Calculated properties

compound  symmetry  case  method  work function [eV]
V5AlC2  Immm  (010) surface  DFT (r2SCAN)  3.64
AlPtTi (0001) surface  P6<sub>3</sub>/mmc, No. 194  -  DFT (PBEsol)  3.73
Y<sub>4</sub>Se<sub>3</sub>S<sub>2</sub> (31-2) surface  C2/m, No. 12  -  DFT (PBEsol)  3.11
CoFeSi<sub>2</sub> (100) surface  P2<sub>1</sub>, No. 4  -  DFT (r2SCAN)  4.63
Ir<sub>3</sub>ThSi<sub>2</sub> (11-21) surface  P6/mmm, No. 191  -  r²SCAN+rVV10  4.41
HfTe5  Cmcm  (010) surface  r²SCAN+rVV10  4.52
CuPtCa (101) surface  Imma, No. 74  -  DFT (PBEsol)  2.92
AlFe<sub>3</sub>Lu<sub>2</sub> (01-15) surface  R-3m, No. 166  -  DFT (r2SCAN)  3.58